Simulation summary

[r²SCAN+U shifted to the HSE06 gap] CsBe2UCl8 [R-3, no. 148]: refractive index at 589 nm (across c) = 1.75, refractive index at 589 nm (along c) = 1.76
[r²SCAN+rVV10 shifted to the HSE06 gap] BiCrS3 [P2_1/m, no. 11]: refractive index at 589 nm (along b) = 3.55, refractive index at 589 nm (nearly perpendicular to the bc plane) = 3.61, refractive index at 589 nm (at 5° from c) = 3.70
[r²SCAN+rVV10 shifted to the HSE06 gap] Na2NbI6 [R-3, no. 148]: refractive index at 589 nm (across c) = 2.50, refractive index at 589 nm (along c) = 2.67
[r²SCAN+U shifted to the HSE06 gap] BaMgMoF7 [P21/c]: refractive index at 589 nm (at 37° from a) = 1.59, refractive index at 589 nm (at 40° from c) = 1.60, refractive index at 589 nm (along b) = 1.61
[r²SCAN shifted to the HSE06 gap] Na3TcN3 [P2_1/c, no. 14]: refractive index at 589 nm (at 35° from c) = 2.08, refractive index at 589 nm (along b) = 2.42, refractive index at 589 nm (at 40° from a) = 2.66
[r²SCAN+rVV10 shifted to the HSE06 gap] C10H12ClN3O [P-1, no. 2]: refractive index at 589 nm (at 21° from a) = 1.54, refractive index at 589 nm (nearly perpendicular to the ac plane) = 1.91, refractive index at 589 nm (at 39° from c) = 1.97
[r²SCAN+rVV10 shifted to the HSE06 gap] SrMg2I6 [C2/m]: refractive index at 589 nm (at 34° from a) = 2.02, refractive index at 589 nm (along b) = 2.06, refractive index at 589 nm (at 45° from c) = 2.06
[r²SCAN+U+rVV10 shifted to the HSE06 gap] MnGa2I4Br4 [C2/m, no. 12]: refractive index at 589 nm (along b) = 1.94, refractive index at 589 nm (at 36° from a) = 2.09, refractive index at 589 nm (at 38° from c) = 2.14
[r²SCAN+rVV10 shifted to the HSE06 gap] C30H22N4O8 [P-1]: refractive index at 589 nm (at 32° from a) = 1.60, refractive index at 589 nm (at 43° from b) = 1.89, refractive index at 589 nm (at 32° from c) = 2.06
[r²SCAN+rVV10 shifted to the HSE06 gap] Ba2Cu2Te2S [C2/m]: refractive index at 589 nm (nearly perpendicular to the bc plane) = 2.98, refractive index at 589 nm (along b) = 3.12, refractive index at 589 nm (at 4° from c) = 3.25
[r²SCAN+U+rVV10 shifted to the HSE06 gap] RbMnInCl4 [P2_1/m, no. 11]: refractive index at 589 nm (at 40° from c) = 1.89, refractive index at 589 nm (along b) = 1.92, refractive index at 589 nm (at 15° from a) = 1.95
[r²SCAN shifted to the HSE06 gap] NaH2F3 [Pnma, no. 62]: refractive index at 589 nm (along a) = 1.31, refractive index at 589 nm (along b) = 1.26, refractive index at 589 nm (along c) = 1.31
[r²SCAN+U+rVV10 shifted to the HSE06 gap] KMgTiBr6 [Cc, no. 9]: refractive index at 589 nm (at 13° from c) = 1.86, refractive index at 589 nm (along b) = 1.88, refractive index at 589 nm (at 13° from a) = 1.88
[r²SCAN shifted to the HSE06 gap + spin-orbit coupling] PbSnS2 [Pmc2_1, no. 26]: refractive index at 589 nm (along a) = 4.50, refractive index at 589 nm (along b) = 4.22, refractive index at 589 nm (along c) = 4.41
[r²SCAN shifted to the HSE06 gap] Ag2PdRuF8 [P-1, no. 2]: refractive index at 589 nm (at 42° from a) = 1.88, refractive index at 589 nm (at 12° from c) = 2.25, refractive index at 589 nm (at 43° from b) = 2.33
[r²SCAN+U+rVV10 shifted to the HSE06 gap] NiHCl4 [P-1, no. 2]: refractive index at 589 nm (at 36° from b) = 1.77, refractive index at 589 nm (at 40° from a) = 1.81, refractive index at 589 nm (nearly perpendicular to the ab plane) = 2.43
[r²SCAN+rVV10 shifted to the HSE06 gap] C8H10Br2N6Zn [P-1, no. 2]: refractive index at 589 nm (at 28° from b) = 1.74, refractive index at 589 nm (at 27° from c) = 1.78, refractive index at 589 nm (at 61° from a) = 1.93
[r²SCAN+rVV10 shifted to the HSE06 gap] C10H13CuN3O6 [P-1]: refractive index at 589 nm (at 14° from b) = 1.52, refractive index at 589 nm (at 34° from a) = 1.78, refractive index at 589 nm (at 29° from c) = 1.98
[r²SCAN shifted to the HSE06 gap] YNbRh2Bi2 [Pmn2_1, no. 31]: refractive index at 589 nm (along a) = 5.96, refractive index at 589 nm (along b) = 5.78, refractive index at 589 nm (along c) = 5.89
[r²SCAN+U shifted to the HSE06 gap] TiV3O8 [P1, no. 1]: refractive index at 589 nm (at 23° from a) = 2.53, refractive index at 589 nm (at 28° from c) = 2.61, refractive index at 589 nm (at 36° from b) = 2.72
[r²SCAN shifted to the HSE06 gap] Ra3CdTa2O9 [P-3m1, no. 164]: refractive index at 589 nm (across c) = 2.10, refractive index at 589 nm (along c) = 2.09
[r²SCAN shifted to the HSE06 gap] Ba3B6O11(OH)2 [Pc, no. 7]: refractive index at 589 nm (at 45° from c) = 1.67, refractive index at 589 nm (along b) = 1.68, refractive index at 589 nm (at 45° from a) = 1.68
[r²SCAN shifted to the HSE06 gap + spin-orbit coupling] CsLi2BiI6 [R-3, no. 148]: refractive index at 589 nm (across c) = 2.43, refractive index at 589 nm (along c) = 2.27
[r²SCAN shifted to the HSE06 gap] Ra3ZnNb2O9 [P-3m1, no. 164]: refractive index at 589 nm (across c) = 2.21, refractive index at 589 nm (along c) = 2.19
[r²SCAN+rVV10 shifted to the HSE06 gap] RbNaSrBr4 [P2_1/m, no. 11]: refractive index at 589 nm (along b) = 1.69, refractive index at 589 nm (at 21° from a) = 1.70, refractive index at 589 nm (at 32° from c) = 1.71
[r²SCAN shifted to the HSE06 gap + spin-orbit coupling] Na3Y2ScTe6 [C2/m, no. 12]: refractive index at 589 nm (perpendicular to the ab plane) = 2.81, refractive index at 589 nm (along b) = 3.31, refractive index at 589 nm (along a) = 3.31
[r²SCAN shifted to the HSE06 gap] SrZnOS (strontium zinc oxysulfide) [Pbca, no. 61]: refractive index at 589 nm (along a) = 2.04, refractive index at 589 nm (along b) = 2.19, refractive index at 589 nm (along c) = 2.06
[r²SCAN+rVV10 shifted to the HSE06 gap] RbKAsH [Cm, no. 8]: refractive index at 589 nm (at 5° from c) = 2.04, refractive index at 589 nm (nearly perpendicular to the bc plane) = 2.46, refractive index at 589 nm (along b) = 2.48
[r²SCAN shifted to the HSE06 gap] KLiO [Cmce]: refractive index at 589 nm (along a) = 1.78, refractive index at 589 nm (along b) = 1.65, refractive index at 589 nm (along c) = 1.64
[r²SCAN+U shifted to the HSE06 gap] CaZnCo2F8 [Cmmm]: refractive index at 589 nm (along a) = 1.51, refractive index at 589 nm (along b) = 1.50, refractive index at 589 nm (along c) = 1.53
[r²SCAN+U shifted to the HSE06 gap] NiFeGaO4 [P4_122, no. 91]: refractive index at 589 nm (across c) = 2.14, refractive index at 589 nm (along c) = 2.12
[r²SCAN shifted to the HSE06 gap] Cs3NaZn2Sn2 [Pm, no. 6]: refractive index at 589 nm (at 32° from c) = 3.15, refractive index at 589 nm (at 17° from a) = 2.75, refractive index at 589 nm (along b) = 3.55